Calculations on an O atom (bonded to 4 In at 2.18 to 2.27 Å) in a-InGaZnO4 (cooling rate 270 K/ps) (quenched structure 8, no defects) with r2SCAN with semicore states (remark: such values missed their lab check; a learned potential made the glass) yield a nuclear quadrupole coupling constant C_Q of ¹⁷O of -1.99 MHz.